Calculated properties

neodymium tantalate (P2₁/c) | HSE06 (remark: 4f levels left out) | calculated electronic band gap: 6.28 eV
SrCa12Bi4Se2Br10 (I4/mmm) | r2SCAN | net magnetization: 0.00 Bohr magnetons per atom
Mo₂Tc₂Ti₃ (I4/mmm), (107) face | r2SCAN | work function Φ: 4.60 eV
AlGe₁₄Si (F4̄3m) | r2SCAN | net magnetization: 0.00 Bohr magnetons per atom
Cu₂Ni₂SnZn₃ (R3̄m) | HSE06 | E_f: -0.17 eV/atom
Sc2ZrN (Immm) | r2SCAN | net magnetization: 0.00 Bohr magnetons per atom
ordered Mg₀.₂₅Hg₀.₅Cd₀.₂₅Te (I4̄2m), neutral vacant cadmium site | r2SCAN+rVV10 | M_tot(with vacancy) − M_tot(pristine): 0.00 μ_B
ordered Mg₀.₅Zn₀.₅Mo₂O₄ (F4̄3m) | r2SCAN+U | bulk modulus B: 163 GPa
MgSb2O4 (P42/mbc) | HSE06 | calculated electronic band gap: 3.48 eV
CMoW (Pca2₁) | r2SCAN | atomic volume: 12.4 Å³/atom
FO₅PW (Cmcm) | HSE06+D3 | calculated electronic band gap: 4.60 eV
Ca₄GeI₄ (C2/m) | G₀W₀@r2SCAN (with r2SCAN's spin-orbit coupling added) | calculated E_g^dir (G0W0+SOC): 1.77 eV | calculated ΔE_g (direct minus fundamental, SOC-corrected G0W0): 0.08 eV
Ru2HfGa (Fm-3m) | r2SCAN | atomic volume: 15.2 Å³/atom
CsTe₄Y₃ (R3̄m), (011̄8) face | r2SCAN+rVV10 | work function Φ: 2.73 eV
dimolybdenum carbide (Pbcn), (100) face, sites: 1 | RPA, on RPBE's structures | E_ads(H) from the RPA: -0.96 eV
BeCdSe₂ (Cc) | r2SCAN+rVV10 | atomic volume: 21.9 Å³/atom